First-principles data

| Formula | Symmetry | Theory | Total magnetic moment per atom [μ_B/atom] |
|---|---|---|---|
| Rh4GaSi3 | Pm | DFT-r2SCAN | 0.00 |